Calculated properties

Crystal & Space group & System & Theory & Remark & Result \\
\hline
VPd₃Au₁₂ & P4/mmm & neutral vanadium on the gold site (site 2 of 5), 32-atom host supercell & r²SCAN+D3(BJ) & doubtful: the average over energy may be far from the value at the Fermi level itself, and can even change the other way & density of states within about 0.4 eV of the Fermi level 0.476 states/eV per atom \\
In₂BiO₅ & C2/c & (110) slab, 10.0 Å slab & DFT-r2SCAN & doubtful: the cells may differ in a second way, such as a distortion that only some of them made, so their differences needn't come from the stated change & surface energy 1.13 J/m2 \\
MgNi₄O₈ & R3̄m & Se(O) (3-fold site), 1/16 substitution & WC & not the ground state; doubtful: it includes the strain energy of another functional's geometry & substitution energy 1.35 eV \\
MnCo₃Al₂ & P4/mmm & - & PET-OMat-S (machine-learned potential) & - & shear modulus (Hill average) 99.01 GPa; Young's modulus (Hill average) 250.4 GPa; elastic constant C11 262.8 GPa; elastic constant C12 132.9 GPa; elastic constant C13 137.3 GPa; elastic constant C33 256.4 GPa \\
Au₅Ag & Cmmm & (010) slab, 12.4 Å slab & DFT-r2SCAN & - & surface energy 1.01 J/m2 \\
GaAl₂B₂N₅ & Imm2 & (010) slab, 7.1 Å slab & DFT-r2SCAN & - & ionization energy 4.20 eV \\
Sc2As & P4/nmm & (101) surface, 13.9 Å film & DFT-HSE06 & - & computed band gap 0.00 eV \\
Ba₂Au₃ & R3̄m & (112̄0) slab, 11.9 Å slab & WC & doubtful: it includes the strain energy of another functional's geometry & surface energy 0.70 J/m2 \\
Ti₄Ru₅Sn & P4/mmm & (110) slab, 4.3 Å slab & HISS & - & density of states within about 0.2 eV of the Fermi level 0.549 states/eV per atom \\
GeO2 & C2/m & (110) surface, 11.3 Å film & HISS & - & ionization energy 9.05 eV \\
ScCoCuSn & F4̄3m & Au(Cu), 1/8 substitution & vdW-DF2 & - & density of states within about 0.4 eV of the Fermi level 0.841 states/eV per atom \\
MgY₂O₄ & Imma & Mg(Y)⁰ (6-fold site), 28-atom host supercell & DFT-HSE06 & - & computed widest gap near the Fermi level 4.665 eV; computed gap between filled and empty levels 0.000 eV; net spin moment of the cell 1 μB; largest spin moment on one atom 0.252 μB \\
Cd2ZnS3 & Cm & As substituting for S (site 5 of 6), 1 in 18 & DFT-r2SCAN & - & net spin moment of the cell 1 μB; largest spin moment on one atom 0.324 μB \\
Ti2Co2Pd & P4/mbm & (100) surface, 13.5 Å film & BEEF-vdW & doubtful: it includes the strain energy of another functional's geometry & surface energy 2.09 J/m2 \\
TaMo₂ReSe₈ & Pmm2 & - & MS-B86bl & - & density of states within about 0.4 eV of the Fermi level 0.413 states/eV per atom; spin polarisation near the Fermi level 1.06 %; largest spin moment on one atom 0.077 μB \\
Ta₂Se₃ & P2₁/m & (010) slab, 8.4 Å slab & HSE12 & doubtful: it includes the strain energy of another functional's geometry & surface energy 0.88 J/m2 \\